DFT results

Calculations on a neutral vacant indium site in Zr4InGeN2 [P-6m2] (32 atoms/cell) with r2SCAN+D3(BJ) yield a density of states within about 0.4 eV of the Fermi energy of 0.462 states/eV per atom.

Calculations on arsenic incorporated on the sulfur sublattice (next to 1 Th) in Cs2BaThS4 [P2/m] (with 12.5% arsenic) with r2SCANh (remark: doubtful) yield a calculated maximum gap around the Fermi energy of 1.145 eV.

Calculations on bismuth incorporated on the sulfur sublattice (site 1 of 3) in a sheet of ZrSnTeS3 (substitution level 1/18) with HSE06 hybrid DFT (remark: doubtful: the step to a band edge, which was taken from another method's bands, may not hold here) yield a calculated energy gap between occupied and unoccupied states of 0.000 eV.

With r2SCAN+D3(BJ), we obtain for Zr substituting for Ti in Ti2In5 [P4/mbm] (25% Zr) a density of states within about 0.4 eV of the Fermi energy of 0.596 states/eV per atom.

Calculations on the (110) surface of PbZrF6 [Cmme] (15.6 Å film) with vdW-DF-C09 yield an ionization energy of 8.40 eV.

Calculations on the (100) In3Se2 surface [Fdd2] (9.1 Å slab) with DFT (PBEsol) yield a mean distance to the closest neighbouring atom of 2.715 Å, a film thickness (nucleus to nucleus) of 8.706 Å and a minimum nearest-neighbour distance of 2.685 Å.

Calculations on indium incorporated on the mercury sublattice in MgHgZn2S4 [I-42m] (substitution level 1/4) with r2SCAN+rVV10 yield a substitutional energy of 0.23 eV.

With HSE06 hybrid DFT, we obtain for Cd substituting for Si in C40 TiSi2 [P6222] (16.7% Cd) a density of states within about 0.4 eV of the Fermi energy of 0.473 states/eV per atom.